First-principles data

At the PBEsol + Landauer transport level, the L10 TiAl(101) / 7 atomic planes of N-terminated rock-salt TiN(111) / L10 TiAl(101) junction (listed from the bottom up, matched at 2:4:2 surface cells, strained by up to 4%, close-packed rows parallel, the two leads aligned) (remark: the same calculation in r2SCAN missed its lab check on sharp joins of pure metals; an idealized interface; its magnetic state is unsure) shows a specific resistance for spin-up electrons of 4.12 fΩ m² and a specific resistance for spin-down electrons of 4.11 fΩ m². At the LDA + Landauer transport level, nickel at a coherent Σ3 (111)[1$\bar{1}$0] twin boundary in face-centered cubic rhodium (substitutional solute on the Rh site, 1.33 atoms nm⁻²) (remark: the same calculation in r2SCAN missed its lab check on pure metals' clean boundaries; what a magnetic solute adds depends strongly on the functional; the functionals differ on the solute's moment; may not be converged; its magnetic state is unsure) shows a specific resistance for spin-up electrons of 0.217 fΩ m² and a specific resistance for spin-down electrons of 0.217 fΩ m². According to PBEsol + Landauer transport, the C40 VSi$_{2}$(0001)/O/C40 VSi$_{2}$(0001) junction with 7 O atoms/nm² (lower layer first, close-packed rows parallel) (remark: the same calculation in r2SCAN missed its lab check on sharp joins of pure metals; an idealized interface; its magnetic state is unsure; a lower structure may exist) has a specific resistance for spin-up electrons of 6.55 fΩ m² and a specific resistance for spin-down electrons of 6.11 fΩ m². According to PBEsol + Landauer transport, Ti at the Σ5 (001) twist grain boundary in fcc Cu (substituting for Cu, 1.56 solute atoms per nm²) (remark: the same calculation in r2SCAN missed its lab check on pure metals' clean boundaries; what a magnetic solute adds depends strongly on the functional; the functionals differ on the solute's moment; may not be converged; its magnetic state is unsure) has a specific resistance for spin-up electrons of 0.835 fΩ m² and a specific resistance for spin-down electrons of 0.835 fΩ m². According to PBEsol + Landauer transport, Mn solute at the fcc Ir Σ5 (001) twist boundary (substitutional solute on the Ir site, 2.71 atoms nm⁻²) (remark: the same calculation in r2SCAN missed its lab check on pure metals' clean boundaries; what a magnetic solute adds depends strongly on the functional; may not be converged) has a specific resistance for spin-up electrons of 1.37 fΩ m² and a specific resistance for spin-down electrons of 1.56 fΩ m².